Simulation summary

Ba2NbVO6 (I4/mmm, No. 139), double counting: following, kelvin: 600
functional: r2SCAN+DMFT at 600 K, paramagnetic
paramagnet's largest lasting local moment along one axis by DMFT: 1.92 μB

Zr3WN6 (Cmc21, No. 36)
functional: r2SCAN+rVV10
formation energy: -1.48 eV/atom

CaPt2Al2 (I4/mmm)
functional: r2SCAN
volume: 18.7 Å³/atom

murdochite-type Ni6MnO8(111) (Fm-3m, No. 225)
functional: PBEsol
surface energy: 1.51 J/m2

Ba7Ca2Mn3V2O20 (R-3m), element: O, face: (0 1 5), u: Mn 4
functional: r2SCAN+U with 4 eV on Mn
energy of a vacancy of O in a face: 1.57 eV

Pd4B(11-1) (C2/c, No. 15)
functional: r2SCAN
work function: 4.43 eV

Sc2Zr3Ge4(11-3) (P21/c, No. 14)
functional: r2SCAN
work function: 3.68 eV

Ta5Mo4Fe (R-3m, No. 166)
functional: r2SCAN
largest atomic moment: 1.41 μB
magnetisation: 0.00 T
size of the spin polarisation at Fermi level: 0.00 %
lead of parallel spins over the best other order: -20 meV per magnetic atom

monoclinic cobalt monogermanide (C2/m, No. 12), compare: structure
functional: LDA against the same structure relaxed again
energy in LDA above the lower structure in its try's report: -12 meV per atom

V4SiC3 (P63/mmc, No. 194)
functional: r2SCAN
formation energy: -0.56 eV/atom

Sc2Zr3N4 (P-3m1)
functional: PBEsol
formation energy: -1.80 eV/atom

PrAsO3(11-1) (P21/m, No. 11)
functional: band alignment in G0W0 (on r2SCAN's bands)
remark: 4f levels left out
ionisation energy by G0W0 at the most stable face: 6.91 eV
electron affinity by G0W0 at the most stable face: 2.20 eV

TiNi2B4(001) (Immm, No. 71)
functional: r2SCAN
remark: on (001), O next to Ni, H to B and Ni
energy of H2O's fragments side by side in r2SCAN: 0.29 eV

La5SbTe4(112) (I4/mmm, No. 139)
functional: r2SCAN+rVV10
surface energy: 0.73 J/m2

Ho2Ta3Ge4 (P21/c, No. 14)
functional: r2SCAN
formation energy: -0.72 eV/atom

Ca16Ge15SbO48 (P-1, No. 2)
functional: r2SCANh
formation energy: -2.45 eV/atom